Q: What does r²SCAN with semicore states give for a Ga atom (bonded to 5 O at 1.82 to 2.26 Å) in amorphous indium gallium oxide with an atomic In:Ga ratio of 1:5 (undefected host, quenched structure no. 7) (remark: such values missed their lab check; a learned potential made the glass)?
A: The ⁷¹Ga C_Q is 30.8 MHz.

Q: What does r²SCAN with semicore states give for a Ga atom (bonded to 4 O at 1.83 to 1.90 Å) (the 2nd highest in coupling of 3 such) in amorphous gallium zinc oxide with an atomic Ga:Zn ratio of 5:1 (undefected host, quenched structure no. 7) (remark: such values missed their lab check; a learned potential made the glass)?
A: The ⁷¹Ga C_Q is -14.1 MHz.

Task: estimate the HSE06 on r²SCAN geometries result for a Ga atom (bonded to 4 O; 2.53 Å from the defect) at interstitial H (charge -1; as H on metal; nearest metals Zn at 1.6 Å, Zn at 1.8 Å, Ga at 2.5 Å, Zn at 3.1 Å and Zn at 3.3 Å) in amorphous In-Ga-Zn oxide (In:Ga:Zn = 1:3:6) (remark: such values missed their lab check; a learned potential made the glass; usually not the lowest form at this charge).
Answer: ⁷¹Ga C_Q -22.1 MHz

Task: estimate the HSE06 on r²SCAN geometries result for a Ga atom (bonded to 4 O; 2.54 Å from the defect) at interstitial H (charge -1; as H on metal; nearest metals Ga at 1.6 Å, Ga at 2.5 Å, Zn at 2.6 Å, Ga at 2.9 Å and Ga at 3.1 Å) in amorphous Ga-Zn oxide (Ga:Zn = 2:1) (remark: such values missed their lab check; a learned potential made the glass; usually not the lowest form at this charge).
Answer: ⁷¹Ga C_Q -15.6 MHz

Task: estimate the LAK on r²SCAN geometries result for a Ga atom (bonded to 4 O; 3.16 Å from the defect) at interstitial H (charge +1; as a hydroxyl; nearest metals Ga at 2.5 Å, Ga at 2.6 Å, Ga at 2.6 Å, Ga at 3.1 Å and Ga at 3.2 Å) in amorphous phase of In-Ga-Zn-O with 1:4:1 cation stoichiometry (remark: such values missed their lab check; a learned potential made the glass).
Answer: ⁷¹Ga C_Q 18.0 MHz

Q: What does HSE06 on r²SCAN geometries give for a Ga atom (bonded to 4 O; 3.45 Å from the defect) at an O vacancy holding one H (charge -1; as H on metal; the missing O was bonded to 2 Ga and 1 Zn; nearest metals Ga at 1.2 Å, Ga at 1.8 Å, Zn at 2.1 Å, Ga at 3.4 Å and Ga at 3.7 Å) in amorphous gallium zinc oxide with an atomic Ga:Zn ratio of 1:1 (remark: such values missed their lab check; a learned potential made the glass; metals trap two of the electrons)?
A: The ⁷¹Ga C_Q is 12.4 MHz.

Q: What does LAK on r²SCAN geometries give for a Ga atom (bonded to 5 O; to 4 O without the defect; 3.43 Å from the defect) at an O vacancy (charge +2; the missing O was bonded to 3 Ga; nearest metals Ga at 1.9 Å, Ga at 1.9 Å, Ga at 2.0 Å, Ga at 3.1 Å and Ga at 3.2 Å) in Ga2O3 (amorphous) (remark: such values missed their lab check; a learned potential made the glass)?
A: The ⁷¹Ga C_Q is 14.8 MHz.

Q: What does LAK on r²SCAN geometries give for a Ga atom (bonded to 5 O at 1.88 to 2.02 Å) in amorphous phase of In-Ga-Zn-O with 2:1:2 cation stoichiometry (undefected host, quenched structure no. 6) (remark: such values missed their lab check; a learned potential made the glass)?
A: The ⁷¹Ga C_Q is 27.7 MHz.

Task: estimate the LAK on r²SCAN geometries result for a Ga atom (bonded to 5 O at 1.88 to 1.99 Å) in amorphous phase of In-Ga-Zn-O with 3:2:1 cation stoichiometry (undefected host, quenched structure no. 4) (remark: such values missed their lab check; a learned potential made the glass).
Answer: ⁷¹Ga C_Q 24.8 MHz

Task: estimate the HSE06 on r²SCAN geometries result for a Ga atom (bonded to 4 O; 3.07 Å from the defect) at an O vacancy holding two H (charge 0; as two H on metals; the missing O was bonded to 2 In, 1 Ga and 1 Zn; nearest metals In at 2.0 Å, In at 2.2 Å, Ga at 2.3 Å, Zn at 2.8 Å and Ga at 3.3 Å) in amorphous phase of In-Ga-Zn-O with 3:1:2 cation stoichiometry (remark: such values missed their lab check; a learned potential made the glass; includes a lasting rearrangement of the glass).
Answer: ⁷¹Ga C_Q 23.3 MHz

Task: estimate the HSE06 on r²SCAN geometries result for a Ga atom (bonded to 4 O; 3.10 Å from the defect) at an O vacancy (charge +2; the missing O was bonded to 3 Ga; nearest metals Ga at 1.9 Å, Ga at 2.1 Å, Ga at 2.4 Å, Ga at 3.1 Å and In at 3.3 Å) in amorphous In-Ga oxide (In:Ga = 1:2) (remark: such values missed their lab check; a learned potential made the glass).
Answer: ⁷¹Ga C_Q 11.8 MHz

Task: estimate the LAK on r²SCAN geometries result for a Ga atom (bonded to 5 O; 3.42 Å from the defect) at an O vacancy holding two H (charge 0; as two H on metals; the missing O was bonded to 2 In and 2 Ga; nearest metals Ga at 2.2 Å, Ga at 2.2 Å, In at 2.3 Å, In at 2.8 Å and In at 3.4 Å) in amorphous indium gallium oxide with an atomic In:Ga ratio of 1:1 (remark: such values missed their lab check; a learned potential made the glass).
Answer: ⁷¹Ga C_Q -15.1 MHz